Formula & Space group & Functional & Result \\
\hline
Au1 Sb1 Se1 & Pc & r2SCAN+rVV10 & shortest Au–Se distance 2.57 Å; shortest Sb–Se distance 2.60 Å \\
As4 Ni1 Pd3 Ti1 Zr2 & Pm & r2SCAN meta-GGA & shortest Ni–As distance 2.40 Å; shortest Pd–As distance 2.46 Å; shortest Ti–As distance 2.52 Å; shortest Zr–As distance 2.71 Å \\
Ga1 La6 Mg5 & Cmmm & r2SCAN meta-GGA & shortest La–Ga distance 3.29 Å; shortest La–Mg distance 3.36 Å \\
Ba3 O9 Pu1 U2 & C2/m & r2SCAN+U & shortest U–O distance 2.16 Å; shortest Pu–O distance 2.28 Å; shortest Ba–O distance 2.68 Å \\
La4Zn5Ge6 & Cmc21 & r2SCAN meta-GGA & shortest Zn–Ge distance 2.50 Å; distance between nearest germanium atoms 2.53 Å; shortest La–Ge distance 3.01 Å \\
F1 Sb1 Se1 & P3m1 & r2SCAN+rVV10 & shortest Sb–F distance 2.41 Å; shortest Sb–Se distance 2.76 Å \\
Co2 N1 Sb1 Sr1 & Cmcm & r2SCAN meta-GGA & shortest Co–N distance 1.73 Å; shortest Co–Sb distance 2.63 Å; shortest Sr–N distance 2.77 Å \\
Cr1 Rh6 Sc1 & P4/mmm & r2SCAN meta-GGA & distance between nearest rhodium atoms 2.62 Å; shortest Cr–Rh distance 2.67 Å; shortest Sc–Rh distance 2.72 Å \\
Cu3 La3 Ni1 & Imm2 & r2SCAN meta-GGA & shortest Ni–Cu distance 2.42 Å; distance between nearest copper atoms 2.57 Å; shortest La–Ni distance 2.79 Å; shortest La–Cu distance 2.97 Å \\
Ba1 La2 N4 V1 & Cmcm & r2SCAN meta-GGA & shortest V–N distance 1.77 Å; shortest La–N distance 2.50 Å; shortest Ba–N distance 3.01 Å \\
Au5 Mg1 Pd6 & Immm & r2SCAN meta-GGA & shortest Pd–Au distance 2.76 Å; shortest Mg–Pd distance 2.78 Å \\
MgBr2·H2O & Pnma & r2SCAN+rVV10 & shortest O–H distance 0.97 Å; shortest Mg–O distance 2.00 Å; shortest H–Br distance 2.37 Å; shortest Mg–Br distance 2.65 Å \\